compound	space group	functional	total magnetic moment per atom [Bohr magnetons per atom]
CaNi2Pt3	P6/mmm, #191	DFT-r2SCAN	0.00
C12H12CoN10O2	Aea2	r2SCAN+rVV10	0.08
Ce2Ge2OSr2	I4/mmm, #139	DFT-r2SCAN	0.28
CdCl8Mn2Sn	P2/m, #10	r2SCAN+U+rVV10	0.00
Mg3MnTa3N8	R-3m	DFT-r2SCAN	0.00
AcCrH6Li	P-6m2, #187	DFT-r2SCAN	0.30
F4Fr2H	P4/mmm, #123	DFT-r2SCAN	0.00
AcCs3Np2O9	P-3m1, #164	DFT-r2SCAN	0.00
CeH6IrLi	F-43m, #216	DFT-r2SCAN	0.00
CeEuO8V2	I-4m2, #119	DFT-r2SCAN	0.58
NSSn2Sr6	Fm-3m, #225	r2SCAN+rVV10	0.00
Pb2InNpBr8	P2/m	r2SCAN+U	0.33
Ba8BiSi6	Pbcn, #60	DFT-r2SCAN	0.07
ZrSb	Cmcm	DFT-r2SCAN	0.06
CoSc2Zr	Imm2, #44	DFT-r2SCAN	0.00
CeN4Th3	Cmmm, #65	DFT-r2SCAN	0.00
Zr3C2	R-3m	DFT-r2SCAN	0.00
O6PtRuSr2	C2/m, #12	DFT-r2SCAN	0.00
O9Sr3Ta2Ti	C2/m, #12	r2SCAN+U	0.00
Ce2K3PuTe6	C2/m, #12	r2SCAN+rVV10	0.58
Mn2CrO5	P2/c	r2SCAN+U	1.25
CaCo4La	R3m, #160	DFT-r2SCAN	0.82
Co3CrNb2	R-3m, #166	DFT-r2SCAN	0.00
Ni6Pt5W	Immm, #71	DFT-r2SCAN	0.25